Computed values

Crystal & Space group & Case & Functional & Remark & Average outward displacement of the defect's nearest neighbors [Å] & Largest atomic shift in the host crystal [Å] \\
\hline
orthorhombic InAlAsSb & Pmm2, No. 25 & neutral point defect Va$_{\mathrm{In}}$, simulation box of 32 atoms & DFT (PBE) & - & -0.364 & 0.536 \\
Li4Nb3Mn3Te2O16 & Cm & neutral Li vacancy (site 2 of 4), 28-atom cell & DFT (r2SCAN) & not the ground state & 0.135 & 0.220 \\
CSi3 & P-4m2 & neutral C vacancy, 32-atom cell & DFT (PBEsol) & - & -0.158 & 0.294 \\
BiInO3 & R32 & neutral In-on-Bi antisite, 30-atom cell & DFT (PBEsol) & - & -0.140 & 0.168 \\
In3PAs2 & P3m1 & neutral As-on-In antisite (next to 3 As and 1 P), 24-atom cell & DFT (PBE) & - & -0.040 & 0.088 \\
LiCrSi$_2$O$_6$ pyroxene & C2/c, No. 15 & neutral point defect Si$_{\mathrm{Cr}}$, simulation box of 40 atoms & DFT (r2SCAN) & - & -0.187 & 0.261 \\
trigonal manganese monotelluride & P$\bar{3}$m1, No. 164 & neutral point defect Va$_{\mathrm{Te}}$, simulation box of 36 atoms & DFT (PBEsol) & - & -0.630 & 1.708 \\
rhombohedral silver tantalum niobium oxide (Ag$_2$TaNbO$_6$) & R$\bar{3}$, No. 148 & neutral point defect Ta$_{\mathrm{Nb}}$, simulation box of 40 atoms & DFT (PBEsol) & - & 0.002 & 0.006 \\
rhombohedral Ni$_3$SO$_6$ & R3, No. 146 & neutral point defect Va$_{\mathrm{Ni}}$ (site 2 of 3), simulation box of 40 atoms & DFT (PBE) & - & 0.130 & 0.180 \\
GeSi5N8 & R-3m & neutral N vacancy (next to 1 Ge and 3 Si), 28-atom cell & DFT (PBE) & - & -0.014 & 0.230 \\
hexagonal La$_2$Si$_3$O$_9$ & P6$_3$/m, No. 176 & neutral point defect Va$_{\mathrm{O}}$ (2-fold site), simulation box of 28 atoms & DFT-LDA & - & -0.231 & 0.325 \\
C49 hafnium digermanide & - & neutral point defect Va$_{\mathrm{Hf}}$, simulation box of 30 atoms & DFT (PBEsol) & - & -0.105 & 0.198 \\
tetragonal In$_2$PAs & P$\bar{4}$m2, No. 115 & neutral point defect Va$_{\mathrm{As}}$, simulation box of 32 atoms & DFT (r2SCAN) & - & -0.305 & 0.419 \\
spinel tricobalt tetraoxide & - & neutral point defect Va$_{\mathrm{Co}}$ (6-fold site), simulation box of 28 atoms & DFT (PBE) & - & 0.171 & 0.219 \\
Cd3SSeTe & P3m1 & neutral Te-on-Se antisite (site 2 of 2), 36-atom cell & DFT (PBE) & - & 0.132 & 0.135 \\
monoclinic indium aluminum arsenide (In$_2$AlAs$_3$) & Cm, No. 8 & neutral point defect In$_{\mathrm{Al}}$, simulation box of 30 atoms & DFT (PBE) & - & 0.151 & 0.157 \\
trigonal indium gallium sulfide (InGa$_3$S$_4$) & P3m1, No. 156 & neutral point defect Va$_{\mathrm{Ga}}$ (site 2 of 3), simulation box of 32 atoms & r2SCAN+D3(BJ) & - & 0.005 & 0.690 \\
WMoSi4 & Pmmn & neutral Mo vacancy, 24-atom cell & DFT (PBE) & - & -0.050 & 0.068 \\
WMo3Se8 & Pmm2 & neutral Se vacancy (site 2 of 4), 24-atom cell & rev-vdW-DF2 & - & -0.046 & 0.054 \\
GaAl2N3 & Cmc21 & neutral Al vacancy (site 1 of 2), 48-atom cell & DFT (PBEsol) & - & 0.199 & 0.205 \\
MnAu2Al & Fm-3m & neutral Au vacancy, 32-atom cell & DFT (PBE) & - & -0.051 & 0.095 \\
tetragonal Al$_2$SbAs & P$\bar{4}$m2, No. 115 & neutral point defect Va$_{\mathrm{As}}$, simulation box of 32 atoms & DFT (PBEsol) & - & -0.342 & 0.545 \\
hexagonal tungsten molybdenum selenide (WMoSe$_4$) & P$\bar{6}$m2, No. 187 & neutral point defect Va$_{\mathrm{Mo}}$, 24-atom supercell at +0.75% (0001) epitaxial strain & PBE+D3(BJ) & - & -0.060 & 0.060 \\
hexagonal zirconium molybdenum nitride (ZrMoN$_2$) & P$\bar{6}$m2, No. 187 & neutral point defect Va$_{\mathrm{Zr}}$, simulation box of 36 atoms & DFT (PBEsol) & - & 0.063 & 0.073 \\
monoclinic scandium indium nitride (Sc$_4$InN$_5$) & C2/m, No. 12 & neutral point defect Va$_{\mathrm{N}}$ (next to 1 In and 5 Sc), simulation box of 30 atoms & DFT (PBEsol) & - & 0.056 & 0.188 \\
hexagonal zirconium monotelluride & P$\bar{6}$m2, No. 187 & neutral point defect Va$_{\mathrm{Zr}}$, simulation box of 36 atoms & DFT (PBEsol) & - & -0.043 & 0.057 \\
zinc-blende boron monophosphide & - & neutral point defect Va$_{\mathrm{B}}$, simulation box of 54 atoms & DFT (PBE) & - & 0.013 & 0.013 \\
rock-salt GaN & Fm-3m & neutral Ga vacancy, 32-atom cell & DFT (PBE) & - & 0.138 & 0.138 \\
InGaPAs & P3m1 & neutral As vacancy (site 3 of 3), 36-atom cell & DFT (PBE) & - & -0.214 & 0.442 \\
cubic aluminium nitride & F$\bar{4}$3m, No. 216 & neutral point defect Al$_{\mathrm{N}}$, simulation box of 32 atoms & DFT (PBE) & - & 0.400 & 0.400 \\
L12 TiZn3 & Pm-3m & neutral Ti-on-Zn antisite, 32-atom cell & DFT (PBEsol) & - & 0.026 & 0.046 \\
rhombohedral strontium copper arsenide (SrCu$_4$As$_2$) & R$\bar{3}$m, No. 166 & neutral point defect Va$_{\mathrm{Sr}}$, simulation box of 28 atoms & DFT (r2SCAN) & - & -0.019 & 0.113 \\